DFT results

At the r2SCAN+rVV10 level, monoclinic (P21/c) Hf0.5Zr0.5O2 (clamped to the polar phase's (011) plane at 0% biaxial strain, in its own lowest orientation, one quasi-random Hf16Zr16O64 cell) shows a mean Born effective charge on Hf atoms of 5.23 e, a mean Born effective charge on Zr atoms of 5.29 e and a mean Born effective charge on O atoms of -2.63 e.

According to r2SCAN+rVV10, HfO₂ in the polar orthorhombic phase (space group Pca2_1, No. 29) with uncompensated V_O on 3.12% of O sites ((001) film at +2% biaxial strain, Hf32O62 cell) has a mean Born effective charge on Hf atoms of 5.13 e and a mean Born effective charge on O atoms of -2.65 e.

At the r2SCAN+rVV10 level, the noncentrosymmetric orthorhombic Pca2₁ polymorph of HfO₂ ((101) film at +3% biaxial strain) shows a mean Born effective charge on Hf atoms of 5.21 e and a mean Born effective charge on O atoms of -2.60 e.

According to r2SCAN+rVV10, monoclinic (P21/c) Hf0.75Zr0.25O2 with uncompensated vacancies on 3.12% of the O sites (stress-free, one quasi-random Hf24Zr8O62 cell) has a mean Born effective charge on Hf atoms of 5.24 e, a mean Born effective charge on Zr atoms of 4.66 e and a mean Born effective charge on O atoms of -2.63 e.

At the r2SCAN+rVV10 level, polar orthorhombic (Pca21) HfO2 with uncompensated vacancies on 1.56% of the O sites ((001) film at 0% biaxial strain, Hf32O63 cell) shows a mean Born effective charge on Hf atoms of 5.17 e and a mean Born effective charge on O atoms of -2.63 e.

According to r2SCAN+rVV10, N-doped m-HfO₂ (P21/c), 3.12% of anion sites substituted, with 1.56% compensating O vacancies (clamped to the polar phase's (001) plane at +2% biaxial strain, in its own lowest orientation, Hf32O61N2 cell) has a mean Born effective charge on Hf atoms of 5.10 e, a mean Born effective charge on N atoms of -3.09 e and a mean Born effective charge on O atoms of -2.58 e.

At the r2SCAN+rVV10 level, Hf₀.₅Zr₀.₅O₂ in the polar orthorhombic phase (space group Pca2_1, No. 29) with uncompensated V_O on 1.56% of O sites ((111) film at -2% biaxial strain, one quasi-random Hf16Zr16O63 cell) shows a mean Born effective charge on Hf atoms of 5.29 e, a mean Born effective charge on Zr atoms of 5.21 e and a mean Born effective charge on O atoms of -2.67 e.

According to r2SCAN+rVV10, polar orthorhombic (Pca21) Hf0.5Zr0.5O2 with N on 3.12% of the anion sites and compensating vacancies on 1.56% of the O sites (stress-free, one quasi-random Hf16Zr16O61N2 cell) has a mean Born effective charge on Hf atoms of 5.21 e, a mean Born effective charge on Zr atoms of 5.28 e, a mean Born effective charge on O atoms of -2.65 e and a mean Born effective charge on N atoms of -3.11 e.